We ran HSE06-D3(BJ)//r2SCAN+rVV10 on the reaction Ga* + Cl* + Hacac(g) → Ga(acac)* + HCl(g) at a top Ga atom (originally bonded to 3 N and 2 Cl) on GaN(0001), with three Cl for every four top Ga atoms (simulation cell with a 1.05 nm² cross-section parallel to the surface) (remark: not checked against measurements; the polar slab has an unscreened field) and found that its reaction energy of the ligand's uptake is -0.08 eV.

We ran B3LYP-D4/C-PCM on the intermediate in the aqueous cleavage of the Si-Br bond of SiH3-Br by HF2⁻ (3 further explicit waters, etchant at 1 mol/L, associative path; at this point: adduct) and found that its Si-Br distance (bond to the leaving group) is 2.939 Å, its Si-F distance (new bond) is 1.695 Å and its angle between the new bond and the bond to the leaving group is 180 degrees.

We ran ωB97M-V/SMD//B3LYP-D4 on the aqueous cleavage of the Si-O bond of Si(OH)3-OSi(OH)3 (a cluster model of SiO2) by water (helped by acetic acid) (3 added explicit waters, c(etchant) = 1 mol/L, along the associative path) (remark: this method missed its lab check) and found that its Gibbs energy barrier at 25 °C (largest rise from the reactants or any minimum reached first) is 84.5 kJ/mol, its log10 of the Eyring rate per bond in s⁻¹ (25 °C, 1 mol/L of etchant) is -2.0 and its log10 of the second-order Eyring rate constant per bond in L mol⁻¹ s⁻¹ (25 °C, dilute limit) is -2.0.

When substitutional P on the Si site paired with a Si-site vacancy (PSi–VSi) in α-quartz silicon dioxide (charge -3, atom: Si with 5 O at 1.63 to 1.83 Å, 1.8 Å from the defect) is calculated with PBEsol ΔSCF on r2SCAN geometries (remark: such values missed their lab check; an unsure alignment; the frozen core may make Si's shifts 10 to 20% too large), the core-level Si 2p binding-energy shift (relative to the perfect crystal) is -2.17 eV.

When a monovacancy paired with a F interstitial defect (V_{Ge}–Fᵢ) in diamond-cubic germanium (Fd-3m, #227) (total magnetic moment 2 μB for q = -1 and 1 μB for q = -2) is calculated with r2SCAN (remark: the spin is unsure; a lower electronic state was found; the carrier changes its orbital on the way; such barriers missed their lab check, and real ones can be far lower), the Marcus capture barrier (electron capture at charge -1) is 0.00 eV and the Marcus capture barrier (hole capture at charge -2) is 0.19 eV.

We ran HSE06 on r2SCAN geometries on an O atom (bonded to 2 In and 1 Ga; 3.11 Å from the defect) at an O vacancy holding one H (charge +1; as H on metal; the missing O was bonded to 1 In, 1 Ga and 1 Zn; nearest metals Ga at 1.6 Å, Zn at 2.1 Å, In at 2.5 Å, Zn at 3.0 Å and In at 3.6 Å) in amorphous InGaZnO4 of low density (5.24 g/cm³) (remark: such values missed their lab check; a learned potential made the glass) and found that its quadrupole coupling C_Q of ¹⁷O is 5.73 MHz.

When In-O bond breaking by OH⁻(aq) in In₂O₃ modeled as an In(OH)F(H₂O)-OIn(OH)₂(H₂O) cluster (microsolvated by 3 additional H2O, c(etchant) = 1 mol/L, bond hydrolysis) is calculated with PBE0-D3(BJ)/SMD//B3LYP-D4 (remark: this method missed its lab check; the change with temperature is unreliable; the metal has fewer neighbors than in many solids, so may react far more easily than its film; the metal may hold too few waters; ωB97M-V's barriers on metals are below measured ones; forms with a further bridge, which can be much lower, were left out), the log10 of the Eyring rate per bond in s⁻¹ (80 °C, 1 mol/L of etchant) is 8.4.

When HBr + Ti(OH)₃(NHTi(OH)₃) → Ti(OH)₃(NH₂) + TiBr(OH)₃ (in water) (purely implicit solvation in pure water, undissociated molecules at 1 M) is calculated with r2SCAN-D4/SMD//B3LYP-D4 (remark: checked against only a few measurements), the Gibbs energy of reaction at 25 °C is -115.6 kJ/mol.

When an added O atom (bonded to 1 Ti at 1.80 Å and 2 Hf at 2.17 to 2.24 Å; 1.8 Å into the amorphous HfO2 from the electrode's outer plane) at interstitial O (1.8 Å into the amorphous HfO2 from the electrode's outer plane) in a stack of TiN(001)/a-HfO₂/TiN(001) stack with 5.2 extra O atoms per nm² is calculated with r2SCAN ΔSCF (remark: atoms' shifts narrowly missed their lab check; one small model of the interface; the stack has a lower, rebuilt form; includes a wider rearrangement of the stack; atoms move off their sites; the shift's zero is unsure by a few tenths of an eV), the core-level O 1s binding-energy shift (relative to the mean line 3 to 5.5 Å from the metal in the amorphous HfO2 without the defect) is -0.23 eV.

We ran LDA on r2SCAN+rVV10 geometries on a shorted capacitor of polar (Pca21) Hf0.5Zr0.5O2 (001) between Mo(110) electrodes (8 cation planes thick, ordered alloy, bcc Mo strained to fit the film, abrupt single-domain model, polarization counted from cubic fluorite, with 1 O removed for each outermost cation at its top interface, polarized away from the top interface) (remark: not checked against measurements; includes any change in the interface's reconstruction) and found that its energy change from the stoichiometric interface (relative to O2 at 0 K, uncorrected) is 4.79 eV per O removed.

When an O atom (bonded to 4 Zn; 2.54 Å from the defect) at an O vacancy (charge +2; the missing O was bonded to 2 In and 2 Zn; nearest metals Zn at 2.3 Å, In at 2.4 Å, Zn at 2.5 Å, In at 2.6 Å and Zn at 3.0 Å) in amorphous In-Ga-Zn oxide (In:Ga:Zn = 5:1:6) is calculated with LAK on r2SCAN geometries (remark: such values missed their lab check; a learned potential made the glass), the quadrupole coupling C_Q of ¹⁷O is 1.83 MHz.

When CH₂NH₂_ad → CH₂NH_ad + H_ad on IrSi (011) (Si-terminated, axes b < a < c) is calculated with r2SCAN+rVV10//rev-vdW-DF2 (remark: not checked against measurements), the reaction energy (each species adsorbed separately) is 0.07 eV.

We ran harmonic transition-state theory on RPBE//rev-vdW-DF2 on the reaction Mo(CH2CHCH2)Cp(CO)* → Mo(CH2CHCH2)(CO)* + (Cp)* on Mo(110) (remark: DFT didn't follow the whole path) and found that its log10 of the forward rate constant in s⁻¹ (200 °C) is 1.8, its log10 of the forward rate constant in s⁻¹ (300 °C) is 3.8, its log10 of the forward rate constant in s⁻¹ (400 °C) is 5.2 and its log10 of the backward rate constant in s⁻¹ (300 °C, per site at unit coverages) is 0.8.

When the recoil ejection of F from the surface of Si(100)-(2×1), with one Cl on each dimer atom, then modified (Cl replaced by F: 5.1 per nm²) (kick along the outward normal to the F atom, which has 1 F-Si bond to the surface and lies 0.42 Å below the highest atom, 1.18 nm² cell at 0 K) is calculated with r2SCAN+rVV10 on r2SCAN geometries (remark: the same calculation in r2SCAN missed its lab check on differences between elements' cohesive energies), the frozen-atom removal energy (to take neutral F far away with every atom frozen) is 5.76 eV.

We ran r2SCAN+rVV10 on wurtzite GaN co-doped with Mg (33.3% of cation sites) and Nb (16.7% of cation sites) (stress-free, Ga₂₄Mg₁₆Nb₈N₄₈ SQS supercell, one configuration) (remark: not checked against measurements) and found that its longitudinal sound speed along c at open circuit is 6.80 km/s.

When an F atom (bonded to C; one of 12 alike) of gaseous bis(hexafluoroacetylacetonato)palladium (Pd(hfac)2) (gas phase, single molecule) is calculated with PBEsol ΔSCF on r2SCAN+rVV10 geometries (remark: its lab check passed, but lacked some of these elements), the core-level F 1s binding energy (from the vacuum level, calibrated to one measured line) is 694.21 eV and the core-level F 1s binding-energy shift (relative to F bonded to H in gaseous HF) is -0.10 eV.

When a Zn atom (bonded to 4 O; to 5 O without the defect; 2.65 Å from the defect) at interstitial H (charge +1; as a hydroxyl; nearest metals Zn at 2.4 Å, Zn at 2.5 Å, Ga at 2.6 Å, Zn at 2.7 Å and In at 2.7 Å) in amorphous InGaZnO_x (In/Ga/Zn molar ratio 1/3/2) is calculated with LAK on r2SCAN geometries (remark: such values missed their lab check; a learned potential made the glass; the sign means little, as η is near 1), the quadrupole coupling C_Q of ⁶⁷Zn is 22.3 MHz.

We ran HSE06 on r2SCAN geometries on an In atom (neighbours O at 2.00, 2.05 and 2.14 Å; H at 1.71 Å; nearest metal In at 3.19 Å; 1.71 Å from the defect) at interstitial H (charge -1; as H on metal; nearest metals In at 1.7 Å, In at 2.0 Å, Ga at 3.2 Å, Ga at 3.5 Å and In at 3.5 Å) in In-Ga-O in the amorphous phase (In:Ga at. ratio 1:1) (remark: such values missed their lab check, which had only other elements; a learned potential made the glass; usually not the lowest form at this charge; includes a lasting rearrangement of the glass) and found that its quadrupole coupling C_Q of ¹¹⁵In is 424 MHz and its field-gradient asymmetry η is 0.67.

We ran LAK on r2SCAN geometries on an In atom (bonded to 6 O at 2.11 to 2.47 Å) in amorphous In-Ga-Zn oxide (In:Ga:Zn = 3:1:2) (defect-free, quenched sample 4) (remark: such values missed their lab check, which had only other elements; a learned potential made the glass) and found that its quadrupole coupling C_Q of ¹¹⁵In is 173 MHz.

When an Nb atom adsorbed on free-standing graphene containing a divacancy with 4 N-for-C substitutions around its edge is calculated with HSE06+rVV10 on r2SCAN+rVV10 geometries (remark: the same calculation in r2SCAN+rVV10 missed its lab check), the binding energy (at its deepest site, against the free atom, positive if bound) is 7.98 eV, the energy relative to the free atom (at the transition state for passing through) is -7.13 eV, the energy relative to an adatom on the pristine sheet (at its deepest site) is -6.78 eV and the energy relative to an adatom on the pristine sheet (at the transition state for passing through) is -5.93 eV.

We ran PBEsol on Pca2₁ Hf₀.₅Zr₀.₅O₂ with 12.5% Nb on cation sites and 6.25% N on anion sites (stress-free, Hf₁₄Zr₁₄Nb₄O₆₀N₄ SQS supercell, one configuration) and found that its mean static permittivity (at fixed strain) is 26.9, its static permittivity along the long axis a (at fixed strain) is 23.3, its static permittivity along b (at fixed strain) is 29.2 and its static permittivity along the polar axis c (at fixed strain) is 28.1.

When an O atom (bonded to 2 Ga and 2 Zn; 3.95 Å from the defect) at interstitial H (charge -1; as a hydroxyl; nearest metals Ga at 2.5 Å, Zn at 2.6 Å, Zn at 2.6 Å, In at 2.6 Å and Zn at 2.7 Å) in amorphous InGaZnO_x (In/Ga/Zn molar ratio 1/1/4) is calculated with r2SCAN (remark: such values missed their lab check; a learned potential made the glass; it may ionize in a larger cell; metals trap two of the electrons, and in HSE06 such forms are almost never as stable as charge +1), the quadrupole coupling C_Q of ¹⁷O is 2.85 MHz and the field-gradient asymmetry η is 0.89.

We ran ωB97M-V//r2SCAN+rVV10 on the reaction In(NH3)* + NH3(g) → In(NH3)2* at a top In atom (originally bonded to 3 O and 3 F) on fluorine-terminated bixbyite-type In₂O₃(111) with a F surface density of 3.4 nm⁻² (simulation cell with a 1.78 nm² cross-section parallel to the surface) (remark: not checked against measurements; a state may be metastable) and found that its reaction energy of the ligand's uptake is 1.40 eV.

We ran HSE06 on F on O's site in θ-Al2O3 (C2/m) (charge 0, spin 1/2, on the O site with 3 Al at a mean 1.79 Å, about Cs symmetry, nucleus: Al with 6 O at 1.84 to 2.01 Å, 3.23 Å from the atom with the most spin, mean of 2 alike) (remark: this charge is never the stable one; the sign means little, as η is near 1) and found that its quadrupole coupling eQVzz/h of ²⁷Al is 3.07 MHz and its field-gradient asymmetry η is 1.